DFT results

Si(SiH3)2(OH)-H + F⁻ (aqueous Si-H cleavage, Si cluster model) (3 additional explicit H₂O, etchant at 1 mol L⁻¹, associative reaction path) was studied in ωB97M-V/SMD//B3LYP-D4 (remark: this method missed its lab check), where its Gibbs free energy of the reactant complex relative to the separated reactants at 25 °C equals 22.0 kJ mol⁻¹, its ΔG of TS1 for Si-F bond formation at 25 °C with respect to the separate reactants equals 42.4 kJ mol⁻¹, its relative Gibbs energy of the intermediate adduct (25 °C, separated reactants taken as zero) equals 31.1 kJ mol⁻¹, its free energy of the second transition state (Si–H bond breaking with 2 hydrogen transfers) with respect to the isolated reactants at 25 °C equals 83.9 kJ mol⁻¹ and its relative free energy of the product complex (PC) at 25 °C, with the sum of the isolated reactants set to zero equals -38.3 kJ mol⁻¹. the SiF3-NHSiH3 + NH4⁺/HF2⁻ reaction in water (Si–N cleavage, silicon nitride cluster model) (with 3 extra water molecules treated explicitly, 1 mol L⁻¹ preassembled etchant, via an associative pathway) was studied in PBE0-D3(BJ)/SMD//B3LYP-D4 (remark: this method missed its lab check), where its Gibbs free energy of the reactant complex relative to the separated reactants at 25 °C equals 23.6 kJ mol⁻¹, its Gibbs free energy at 25 °C of adduct intermediate Int1 referenced to the infinitely separated reactants equals -14.5 kJ mol⁻¹, its ΔG(TS2, 2 H transfers) vs. separated reactants at 25 °C equals 6.1 kJ mol⁻¹, its ΔG(separated reactants → adduct Int2) at 25 °C equals -5.6 kJ mol⁻¹, its Gibbs free energy of TS3 (Si-F bond formation) relative to the separated reactants at 25 °C equals 5.5 kJ mol⁻¹ and its relative free energy ΔG of the adduct INT3 at 25 °C with the separated reactants as reference equals -69.9 kJ mol⁻¹.